Computed values

## C20H16Br2CuN8S2 [P-1, #2]
r²SCAN+rVV10 results
magnetisation: 0.021 T